First-principles data

Tl$_2$LiAgBr$_2$Cl$_2$ (space group Pmm2), cell parameters taken from Cs$_2$LiAgBr$_2$Cl$_2$ / r2SCAN / theoretical minimum direct energy gap 2.983 eV
Hf2NbGe2 (space group P4/mbm), on the lattice of Ti2NbGe2 / r2SCAN / average nearest-neighbor distance ⟨d$_{NN}$⟩ 2.561 angstrom / average Hf-site bond length (6 nearest neighbors) 2.666 angstrom
NbRh$_2$Co (space group Ama2) / HSE06 / lowest optical-branch frequency at the BZ center (negative for an imaginary mode) 118.1 cm-1
Co4PtPd2Ni3 (space group P4mm) / MACE-MPA-0 (machine-learned potential) / average volume per atom 12.5 Å^3/atom
ordered W$_{0.75}$Mo$_{0.25}$Se$_{0.5}$Te$_{1.5}$ (space group P3m1) / r²SCAN+rVV10 / average volume per atom 24.4 Å^3/atom
KNbO3 (space group Pm-3m), at 4 GPa / DD-r²SCANH / theoretical bandgap 3.36 eV
LiCaFeO3 (space group C2) / LDA (remark: doubtful: it includes the strain energy of another functional's geometry) / formation energy per atom -2.34 eV/atom
Zr$_5$Ru$_4$Co (space group P4/mmm) / PBEsol / average volume per atom 16.6 Å^3/atom
RaSrSTe (space group R3m) / r2SCAN / elastic stiffness c13 26.58 GPa / elastic stiffness c33 61.43 GPa / elastic stiffness c44 29.48 GPa / Voigt-Reuss-Hill Poisson ratio ν$_{VRH}$ 0.255 / longitudinal acoustic velocity (polycrystalline average) 3.526 km s⁻¹ / polycrystalline transverse sound velocity 2.021 km s⁻¹
Ta$_3$SnGe$_5$ (space group C2) / r²SCAN+D3(BJ)-ATM / mean density of states in a window of roughly ±0.2 eV centred on E$_F$ 0.355 states/eV per atom
In4GeBi2Te (space group I-42m) / PET-OMAD-S+D3(BJ) (machine-learned potential) / elastic stiffness c44 16.22 GPa / Voigt-Reuss-Hill Poisson ratio ν$_{VRH}$ 0.354 / longitudinal acoustic velocity (polycrystalline average) 2.967 km s⁻¹ / polycrystalline transverse sound velocity 1.410 km s⁻¹ / Debye characteristic temperature from elastic data 146.2 K
Cr8Ir (space group I4/mmm), -3% uniaxial strain along [001] / PET-OMat-S (machine-learned potential) / strain energy 12.12 meV/atom / σ (uniaxial, tension positive) -11.10 GPa